the reaction CH3OH* → CH3O* + H* on Rh(111) precovered with 3.0 CH2CHCH2 per nm², 1.01 nm² cell
functional: r²SCAN+rVV10//rev-vdW-DF2
remark: the same calculation in rev-vdW-DF2 missed its lab check on clean surfaces' barriers; the slab's lower magnetic state isn't used; it binds differently on the clean surface
coverage-induced shift of the transition-state energy from its clean-surface value, both relative to the gas phase: -0.01 eV

reaction Ru(C2H5)Cp(CO)2* + O* → Ru(CH3CH)Cp(CO)2* + OH* on Ru(0001) precovered with 5.0 O per nm², supercell area of 1.59 nm²
functional: r²SCAN+rVV10//rev-vdW-DF2
remark: the same calculation in rev-vdW-DF2 missed its lab check on clean surfaces' barriers; the clean surface's cell may differ in width
coverage-induced shift of the transition-state energy from its clean-surface value, both relative to the gas phase: 1.05 eV

MoF$_{6}$(ads) → MoF$_{5}$(ads) + F(ads) on Mo(110) at a F precoverage of 10.7 nm⁻², supercell area of 1.12 nm²
functional: RPBE//rev-vdW-DF2
remark: the layer has a lower arrangement that the search missed; the layer rearranges into a higher form than its reference, and a lower one may exist; DFT didn't follow the whole path; the clean surface's value is doubtful
coverage-induced shift of the transition-state energy from its clean-surface value, both relative to the gas phase: 1.08 eV

O$_{2}$* → 2 O* step over Ir(111) with ethylcyclopentadienyl (EtCp) preadsorbed at 1.9 ligands/nm², supercell area of 1.61 nm²
functional: RPBE//rev-vdW-DF2
remark: the clean surface's cell may differ in width; the top lies below the separated reactants or products
coverage-induced shift of the transition-state energy from its clean-surface value, both relative to the gas phase: -0.35 eV

reaction Si2H6* → 2 SiH3* on Si-terminated tetragonal MoSi2(112) precovered with 7.3 O per nm², supercell area of 1.24 nm²
functional: RPBE//rev-vdW-DF2
remark: the layer has a lower arrangement that the search missed; the surface itself rearranges; counts from the reactant's rearranged layer; may include a further rebuilding of the surface; DFT didn't follow the whole path
coverage-induced shift of the transition-state energy from its clean-surface value, both relative to the gas phase: -0.17 eV

reaction NiCp2* → Ni(Cp)* + (Cp)* on Ni/Si-terminated NiSi(111) precovered with 1.9 (Cp) per nm², supercell area of 1.54 nm²
functional: r²SCAN+rVV10//rev-vdW-DF2
remark: the same calculation in rev-vdW-DF2 missed its lab check on clean surfaces' barriers; DFT didn't follow the whole path; the clean surface's value is doubtful
coverage-induced shift of the transition-state energy from its clean-surface value, both relative to the gas phase: 0.08 eV

reaction Cu(acac)2* → Cu(acac)* + acac* on Al-terminated θ-CuAl2(001) precovered with 3.8 CH3 per nm², 1.83 nm² cell, acac: acetylacetonate
functional: r²SCAN+rVV10//rev-vdW-DF2
remark: the same calculation in rev-vdW-DF2 missed its lab check on clean surfaces' barriers; the barrier may be far too high, as the path may not begin at the reactant's lowest pose; the surface itself rearranges; the layer rearranges into a higher form than its reference, and a lower one may exist; the search may have missed a lower arrangement of the layer; an earlier saddle may be higher; the clean surface's value is doubtful; it binds differently on the clean surface
coverage-induced shift of the transition-state energy from its clean-surface value, both relative to the gas phase: 0.01 eV

reaction Pt(MeCp)(CH3)3* → Pt(MeCp)(CH3)2* + CH3* on Si-terminated PtSi(011) (axes b < a < c) precovered with 3.8 N(CH3)2 per nm², supercell area of 1.58 nm²
functional: optB88-vdW//rev-vdW-DF2
remark: the same calculation in rev-vdW-DF2 missed its lab check on clean surfaces' barriers; it binds differently on the clean surface
coverage-induced shift of the transition-state energy from its clean-surface value, both relative to the gas phase: 0.45 eV

reaction Al(CH3CH(CH2)CH3)3* → Al(CH3CH(CH2)CH3)2* + CH3CH(CH2)CH3* on Al/Ni-terminated NiAl(110) precovered with 3.0 (Cp) per nm², supercell area of 1.64 nm²
functional: RPBE//rev-vdW-DF2
remark: the barrier may be too high, as the path starts above the reactants' lowest state; the saddle has no imaginary mode on a rigid slab; it binds differently on the clean surface
coverage-induced shift of the transition-state energy from its clean-surface value, both relative to the gas phase: 2.63 eV

splitting of surface-bound RuF4 into adsorbed RuF3 and one fluorine adatom on the aluminum-terminated (100) face of RuAl precovered with 7.4 carbon atoms per square nanometer, 1.07 nm² cell
functional: RPBE//rev-vdW-DF2
remark: the layer has a lower arrangement that the search missed; the surface itself rearranges; the layer rearranges into a lower form than its reference; the search may have missed a lower arrangement of the layer; further bonds break past the saddle
coverage-induced shift of the transition-state energy from its clean-surface value, both relative to the gas phase: 0.40 eV

decomposition of Co(CO)$_{3}$(NO)* to Co(CO)$_{2}$(NO)* + CO* on Si-terminated CoSi$_{2}$(111) with an overlayer of 16.1 Si atoms nm⁻², supercell area of 1.12 nm²
functional: r²SCAN+rVV10//rev-vdW-DF2
remark: the same calculation in rev-vdW-DF2 missed its lab check on clean surfaces' barriers; it binds differently on the clean surface; the clean surface's value is doubtful
coverage-induced shift of the transition-state energy from its clean-surface value, both relative to the gas phase: 0.08 eV